Relaxed structures from a DFT study of Ni on In's site at the In core of the 30° Shockley partial in InP (F-43m)

They can include metastable forms and reference structures, such as a clean host or a free molecule. Learned potentials proposed many of the starting structures, and made any amorphous part.

The defect in the dipole's cell (In287NiP288, charge -1, net moment 2 μB), relaxed in r2SCAN:
576
Lattice="22.3452 -20.4671 0.9988 21.172 20.4671 -0.9253 0 0 16.707" pbc="T T T"
P 13.005 9.794 -0.404
P 27.515 9.768 -0.252
In 15.434 10.638 -0.274
In 29.919 10.62 -0.338
P 15.464 13.199 -0.25
P 17.895 6.389 -0.224
P 25.146 6.37 -0.188
In 20.318 7.226 -0.187
In 27.562 7.205 -0.244
P 20.285 9.782 -0.203
In 22.701 10.626 -0.198
P 22.699 13.184 -0.16
In 17.889 14.047 -0.171
In 25.107 14.031 -0.196
In 25.233 3.812 -0.127
P 17.961 16.604 -0.078
P 25.13 16.589 -0.113
In 20.384 17.471 -0.056
In 15.86 0.44 0.035
In 22.944 0.413 0.027
P 13.523 -0.484 0.14
In 28.017 -2.941 0.237
In 13.548 -3.042 0.294
P 30.529 -7.222 0.392
P 32.973 -3.732 0.367
In 11.176 -6.58 0.485
In 32.948 -6.308 0.484
P 11.227 -4.06 0.495
P 8.739 -7.299 0.622
In 6.348 -3.012 0.74
In 35.407 -2.9 0.844
P 6.394 -0.446 0.874
In 4.059 0.468 0.995
P 42.958 -0.438 1.099
In 40.561 0.428 1.162
P 4.405 3.004 1.245
P 35.591 -0.367 1.26
In 6.857 3.834 1.306
P 6.921 6.391 1.421
P 33.346 3.216 1.467
In 35.795 3.868 1.465
P 35.951 6.423 1.546
P 9.976 -0.643 1.633
In 9.359 7.21 1.618
In 31.183 7.2 1.628
P 11.893 2.921 1.719
P 31.136 9.772 1.716
In 11.795 10.68 1.665
In 14.304 3.827 1.846
P 14.244 6.385 1.765
P 28.766 6.378 1.838
P 16.653 9.79 1.826
In 26.317 10.618 1.841
In 28.85 3.811 1.864
P 21.526 6.376 1.909
In 16.671 7.231 1.854
In 23.943 7.218 1.899
P 23.905 9.776 1.887
In 19.075 10.634 1.884
P 19.091 13.193 1.921
P 26.306 13.178 1.878
In 21.506 14.045 1.938
P 31.272 -0.436 1.982
P 19.187 2.975 1.957
P 26.436 2.972 1.967
In 21.604 3.82 1.974
P 21.564 16.603 2.029
In 23.976 17.467 2.002
P 24.18 -0.44 2.113
In 12.245 0.408 2.143
In 19.349 0.425 2.136
In 26.583 0.423 2.072
In 21.924 -16.619 2.247
P 16.947 -0.43 2.186
P 19.519 -17.48 2.29
P 22.002 -14.06 2.333
In 24.416 -13.209 2.34
In 21.992 -6.393 2.338
P 21.931 -3.838 2.263
In 17.101 -2.986 2.299
In 24.346 -2.989 2.27
In 33.481 0.79 2.255
In 17.173 -13.207 2.389
P 17.194 -10.648 2.424
P 24.444 -10.65 2.371
In 19.599 -9.8 2.373
In 26.864 -9.801 2.416
P 19.581 -7.242 2.357
P 26.858 -7.242 2.385
In 14.747 -6.418 2.446
P 14.708 -3.857 2.408
P 29.24 -3.826 2.357
In 31.66 -2.926 2.393
In 29.28 -6.382 2.46
In 9.963 -3.11 2.478
P 31.727 -10.681 2.562
In 12.366 -9.847 2.556
P 12.355 -7.289 2.607
P 34.162 -7.213 2.599
In 7.537 -6.449 2.717
In 36.595 -6.386 2.825
P 7.561 -3.893 2.777
In 7.826 0.427 2.804
P 36.652 -3.827 2.912
In 39.098 -2.998 3.015
P 2.972 -0.439 3.102
P 39.353 -0.45 3.228
In 0.581 0.436 3.16
In 36.956 0.391 3.325
P 8.135 2.929 3.377
P 37.04 2.973 3.52
In 10.593 3.726 3.746
In 32.383 3.976 3.713
P 10.584 6.311 3.729
In 34.76 7.254 3.65
P 32.333 6.511 3.784
In 13.001 7.217 3.836
P 13.005 9.791 3.774
In 29.939 10.622 3.813
In 27.567 7.228 3.917
P 27.526 9.787 3.922
In 15.431 10.644 3.903
P 15.452 13.208 3.927
P 15.528 2.97 3.972
P 30.029 2.977 3.974
In 17.958 3.818 4.031
In 25.23 3.822 4.045
P 17.888 6.376 3.955
P 25.155 6.379 3.986
In 20.311 7.221 3.992
P 20.287 9.78 3.973
In 22.704 10.63 3.979
P 22.715 13.192 4.015
In 17.879 14.047 4.01
In 25.126 14.047 3.98
In 30.123 0.406 4.103
P 22.821 2.972 4.071
P 17.939 16.604 4.109
P 25.191 16.611 4.061
In 20.36 17.467 4.126
P 20.586 -0.437 4.21
P 27.733 -0.447 4.201
In 15.662 0.423 4.237
In 22.983 0.42 4.193
P 23.125 -17.473 4.332
In 25.545 -16.612 4.34
In 20.722 -2.989 4.347
In 18.269 -16.631 4.371
P 25.626 -14.055 4.433
In 20.782 -13.214 4.425
P 23.207 -7.243 4.435
In 18.375 -6.398 4.449
P 18.319 -3.842 4.38
P 25.566 -3.844 4.379
In 27.988 -2.986 4.419
P 13.222 -0.44 4.369
P 18.376 -14.068 4.465
In 28.05 -13.207 4.501
P 20.807 -10.652 4.46
P 28.09 -10.644 4.517
In 15.993 -9.808 4.523
In 23.221 -9.802 4.455
P 15.974 -7.252 4.518
In 25.627 -6.399 4.462
P 32.989 -3.726 4.542
In 13.475 -2.993 4.475
P 13.598 -10.663 4.618
In 30.517 -9.79 4.63
P 30.532 -7.218 4.567
In 11.114 -6.375 4.667
In 32.952 -6.305 4.659
P 11.059 -3.778 4.688
P 8.737 -7.281 4.791
In 6.436 -3.005 4.908
In 35.451 -2.958 5.015
P 6.739 -0.443 4.998
In 4.292 0.426 5.136
In 33.588 0.699 5.08
P 42.871 -0.439 5.288
In 40.477 0.432 5.363
P 4.444 2.982 5.41
P 35.819 -0.459 5.458
In 6.881 3.817 5.463
P 6.932 6.38 5.584
In 35.936 3.897 5.654
P 35.971 6.447 5.733
P 33.542 3.14 5.826
In 9.363 7.21 5.786
In 11.794 10.681 5.841
P 11.842 2.886 5.927
P 14.23 6.362 5.948
In 31.145 7.286 5.892
P 31.128 9.834 5.912
In 14.276 3.797 6.036
In 28.824 3.829 6.042
P 28.757 6.39 6.008
In 16.659 7.22 6.03
P 16.648 9.781 5.999
In 26.317 10.614 6.019
P 19.195 2.976 6.132
P 26.422 2.972 6.144
P 21.53 6.376 6.085
In 23.945 7.217 6.074
P 23.905 9.775 6.064
In 19.073 10.628 6.058
P 19.093 13.187 6.092
P 26.301 13.171 6.06
In 21.509 14.044 6.108
P 31.485 -0.365 6.173
In 21.611 3.82 6.152
P 21.572 16.603 6.192
In 23.983 17.476 6.158
P 16.97 -0.437 6.283
P 24.154 -0.443 6.307
In 19.367 0.425 6.271
In 26.549 0.419 6.279
In 21.9 -16.617 6.419
P 19.487 -17.475 6.452
P 21.993 -14.058 6.508
In 24.407 -13.2 6.517
P 24.444 -10.642 6.547
P 19.581 -7.237 6.543
In 21.993 -6.393 6.521
P 14.711 -3.86 6.535
P 21.927 -3.838 6.45
P 29.264 -3.808 6.53
In 17.103 -2.99 6.455
In 24.341 -2.992 6.453
In 17.198 -13.192 6.568
P 17.201 -10.636 6.609
In 19.607 -9.794 6.555
In 26.866 -9.794 6.596
P 26.867 -7.233 6.562
In 14.757 -6.417 6.604
In 29.292 -6.369 6.636
In 31.686 -2.887 6.566
In 12.104 0.4 6.565
P 31.728 -10.683 6.736
In 12.375 -9.835 6.698
P 12.36 -7.282 6.698
P 34.159 -7.213 6.778
In 7.534 -6.467 6.901
In 9.928 -3.11 6.917
In 36.592 -6.391 7.017
P 7.53 -3.915 6.997
P 36.641 -3.835 7.124
In 39.08 -2.987 7.204
P 3.002 -0.427 7.188
In 7.682 0.443 7.232
In 0.603 0.437 7.274
P 39.293 -0.436 7.453
In 36.894 0.459 7.59
P 8.09 2.964 7.58
P 9.933 -0.634 7.743
P 37.086 3.013 7.74
In 34.76 7.276 7.837
In 10.561 3.746 7.943
In 32.373 3.908 7.948
P 10.574 6.325 7.908
P 32.35 6.462 7.964
In 12.996 7.221 8.013
P 13.004 9.794 7.95
In 29.913 10.632 8.016
P 15.56 2.977 8.146
P 30.005 3.007 8.147
P 17.897 6.39 8.13
In 27.558 7.212 8.108
P 27.515 9.771 8.103
In 15.434 10.638 8.08
P 15.463 13.199 8.105
In 30.203 0.463 8.216
In 17.976 3.837 8.204
In 25.231 3.816 8.235
P 25.147 6.372 8.167
In 20.319 7.226 8.168
P 20.286 9.783 8.15
In 22.703 10.626 8.156
P 22.701 13.184 8.193
In 17.889 14.046 8.182
In 25.109 14.031 8.158
P 25.131 16.588 8.24
P 22.819 2.968 8.254
P 17.961 16.603 8.274
In 20.385 17.471 8.297
P 20.539 -0.431 8.397
P 27.801 -0.427 8.35
In 15.862 0.442 8.39
In 22.948 0.415 8.383
P 23.128 -17.473 8.491
In 25.552 -16.615 8.495
In 20.704 -2.984 8.525
P 13.524 -0.481 8.495
In 18.316 -16.62 8.57
P 18.388 -14.059 8.648
P 25.628 -14.057 8.597
In 20.792 -13.207 8.607
P 20.817 -10.647 8.639
In 23.229 -9.797 8.635
P 23.217 -7.239 8.612
In 18.362 -6.391 8.628
In 25.635 -6.39 8.638
P 18.296 -3.832 8.56
P 25.581 -3.834 8.554
In 13.55 -3.039 8.648
In 28.003 -2.971 8.59
In 28.056 -13.22 8.667
P 28.09 -10.655 8.691
In 15.982 -9.799 8.704
P 15.955 -7.239 8.7
P 30.528 -7.224 8.746
P 32.972 -3.733 8.722
P 13.574 -10.631 8.799
In 30.516 -9.796 8.805
In 11.179 -6.576 8.839
In 32.947 -6.31 8.838
P 11.228 -4.057 8.849
P 8.739 -7.29 8.976
In 6.35 -3.017 9.093
In 35.411 -2.914 9.202
P 6.394 -0.45 9.227
In 4.06 0.466 9.346
P 42.956 -0.438 9.45
In 40.557 0.426 9.513
P 35.607 -0.384 9.63
P 4.404 3.003 9.596
In 6.855 3.834 9.658
P 6.92 6.391 9.774
In 35.92 3.886 9.859
P 35.968 6.439 9.91
P 9.976 -0.643 9.986
In 9.358 7.21 9.971
In 11.793 10.682 10.02
P 11.893 2.921 10.073
P 33.516 3.149 10.054
P 14.244 6.385 10.119
In 31.156 7.274 10.072
P 31.132 9.825 10.09
In 14.304 3.827 10.2
P 28.767 6.383 10.192
In 16.67 7.232 10.208
P 16.653 9.79 10.179
P 23.907 9.776 10.243
In 19.075 10.634 10.237
In 26.32 10.619 10.201
P 26.307 13.178 10.233
P 19.194 2.978 10.315
P 26.444 2.972 10.327
In 21.614 3.821 10.337
In 28.852 3.823 10.276
P 21.529 6.377 10.264
In 23.946 7.218 10.259
P 19.091 13.193 10.274
In 21.507 14.044 10.29
P 31.274 -0.439 10.351
In 26.592 0.419 10.434
P 21.565 16.603 10.382
In 23.976 17.467 10.355
P 16.95 -0.426 10.541
P 24.186 -0.437 10.468
In 12.244 0.408 10.497
In 19.352 0.428 10.491
P 19.524 -17.481 10.64
In 21.928 -16.62 10.597
P 21.932 -3.835 10.618
In 24.347 -2.988 10.626
P 22.002 -14.061 10.686
In 17.195 -13.196 10.748
In 24.416 -13.21 10.693
P 24.444 -10.65 10.725
In 19.607 -9.795 10.729
P 19.585 -7.237 10.712
P 26.857 -7.244 10.739
In 21.996 -6.39 10.693
P 29.236 -3.831 10.712
In 17.104 -2.981 10.654
In 33.513 0.692 10.721
P 17.201 -10.639 10.779
In 26.864 -9.803 10.771
In 14.752 -6.409 10.803
In 29.279 -6.386 10.815
P 14.71 -3.849 10.763
In 9.964 -3.111 10.833
In 31.657 -2.935 10.751
P 31.726 -10.681 10.916
In 12.376 -9.829 10.923
P 12.358 -7.275 10.964
P 34.16 -7.211 10.956
In 7.54 -6.453 11.079
P 7.562 -3.896 11.133
In 36.595 -6.387 11.182
In 7.825 0.426 11.157
P 36.653 -3.83 11.274
In 39.101 -3.004 11.37
P 2.972 -0.439 11.454
In 0.581 0.436 11.511
P 39.368 -0.458 11.586
In 36.976 0.382 11.695
P 8.133 2.929 11.73
P 37.097 2.96 11.908
In 34.771 7.256 12.026
In 10.591 3.727 12.099
P 10.584 6.311 12.082
P 13.005 9.791 12.127
In 32.426 3.977 12.231
P 32.346 6.51 12.165
In 13.001 7.218 12.189
In 29.941 10.62 12.208
P 15.528 2.97 12.326
P 17.889 6.376 12.308
P 25.162 6.376 12.343
In 20.311 7.222 12.346
In 27.574 7.224 12.291
P 20.287 9.781 12.326
P 27.528 9.784 12.281
In 15.43 10.644 12.258
In 22.704 10.63 12.333
P 15.453 13.206 12.283
In 25.126 14.047 12.335
P 22.842 2.975 12.432
P 30.059 2.981 12.353
In 17.957 3.818 12.385
In 25.259 3.819 12.423
P 22.715 13.192 12.368
In 17.879 14.045 12.364
P 25.19 16.611 12.415
In 22.989 0.423 12.549
In 30.136 0.408 12.483
P 17.941 16.601 12.465
In 20.361 17.466 12.479
P 20.59 -0.434 12.564
P 27.743 -0.443 12.562
In 15.661 0.424 12.591
P 23.126 -17.472 12.685
In 18.309 -16.629 12.741
In 25.546 -16.612 12.692
P 18.322 -3.84 12.735
P 25.568 -3.841 12.734
In 20.725 -2.987 12.702
P 13.221 -0.439 12.723
P 18.385 -14.065 12.824
P 25.627 -14.054 12.787
In 20.789 -13.21 12.781
P 20.811 -10.649 12.816
In 23.224 -9.799 12.811
P 23.209 -7.241 12.79
In 18.377 -6.396 12.804
In 25.628 -6.396 12.817
In 13.475 -2.993 12.831
In 27.989 -2.982 12.776
In 28.051 -13.206 12.854
P 28.09 -10.643 12.871
In 15.997 -9.806 12.881
P 15.976 -7.25 12.873
P 30.533 -7.216 12.923
P 32.985 -3.718 12.902
P 13.602 -10.662 12.978
In 30.518 -9.788 12.984
In 11.115 -6.374 13.029
In 32.951 -6.298 13.015
P 11.058 -3.777 13.044
P 8.738 -7.283 13.158
In 6.435 -3.005 13.262
In 35.448 -2.943 13.372
P 6.738 -0.443 13.351
In 4.292 0.426 13.489
In 33.598 0.77 13.538
P 42.88 -0.441 13.642
In 40.488 0.432 13.72
P 35.823 -0.447 13.826
P 4.443 2.982 13.764
In 6.881 3.817 13.816
P 6.932 6.38 13.937
In 35.909 3.875 14.009
P 35.972 6.43 14.097
In 9.363 7.211 14.14
In 11.794 10.683 14.194
P 11.841 2.886 14.28
P 14.229 6.362 14.3
In 31.188 7.214 14.334
P 31.139 9.781 14.286
P 33.524 3.186 14.377
In 14.274 3.796 14.388
P 21.529 6.375 14.437
P 28.769 6.383 14.369
In 16.658 7.219 14.383
In 23.946 7.216 14.429
P 16.648 9.78 14.352
P 23.904 9.774 14.417
In 19.072 10.628 14.412
In 26.316 10.612 14.377
P 19.093 13.187 14.446
P 26.299 13.17 14.414
P 19.195 2.975 14.484
P 26.477 2.98 14.515
In 21.611 3.819 14.503
In 28.91 3.823 14.482
In 21.509 14.044 14.462
P 21.572 16.603 14.547
In 23.982 17.476 14.512
P 16.97 -0.439 14.636
P 31.486 -0.348 14.556
In 19.366 0.424 14.624
In 26.556 0.428 14.643
P 24.162 -0.439 14.662
P 19.505 -17.477 14.824
In 21.913 -16.615 14.78
P 21.931 -3.836 14.805
In 17.101 -2.993 14.81
In 24.346 -2.988 14.81
P 21.998 -14.057 14.864
In 17.19 -13.198 14.927
In 24.41 -13.198 14.872
P 24.446 -10.639 14.901
In 19.604 -9.795 14.911
P 19.581 -7.238 14.897
P 26.869 -7.23 14.916
In 21.993 -6.392 14.876
P 14.709 -3.865 14.89
P 29.265 -3.801 14.886
In 31.683 -2.87 14.928
In 12.103 0.4 14.919
P 17.199 -10.641 14.965
In 26.868 -9.79 14.951
In 14.754 -6.424 14.961
In 29.292 -6.363 14.991
P 31.728 -10.682 15.09
In 12.37 -9.849 15.065
P 12.358 -7.293 15.054
P 34.159 -7.212 15.131
In 7.53 -6.464 15.261
In 9.927 -3.109 15.272
In 36.592 -6.386 15.37
P 7.528 -3.913 15.352
P 36.64 -3.83 15.477
P 3.004 -0.427 15.543
In 39.08 -2.987 15.558
In 0.606 0.437 15.63
In 7.682 0.444 15.585
P 39.308 -0.438 15.808
In 36.914 0.466 15.946
P 8.09 2.965 15.933
P 9.932 -0.633 16.097
P 37.081 3.016 16.101
Ni 32.352 3.843 16.231
In 34.672 7.191 16.188
In 10.561 3.746 16.296
P 32.35 6.144 16.323
P 10.575 6.325 16.261
In 12.997 7.221 16.366
P 15.557 2.975 16.498
In 30.218 0.565 16.579
P 22.819 2.967 16.603
P 30.221 3.118 16.553
In 17.973 3.836 16.555
P 20.536 -0.435 16.749
P 27.826 -0.394 16.707
P 23.133 -17.473 16.852
In 18.305 -16.62 16.93
In 25.555 -16.614 16.851
P 18.292 -3.842 16.914
P 25.594 -3.821 16.908
In 20.7 -2.989 16.879
P 18.388 -14.059 17.003
P 25.63 -14.056 16.952
In 20.791 -13.206 16.961
In 28.058 -13.219 17.021
P 28.091 -10.653 17.045
P 20.818 -10.646 16.993
In 23.23 -9.793 16.989
P 23.221 -7.234 16.966
In 18.352 -6.403 16.982
In 25.64 -6.379 16.992
In 15.956 -9.831 17.057
P 15.946 -7.263 17.054
P 13.553 -10.692 17.152
In 30.517 -9.794 17.158
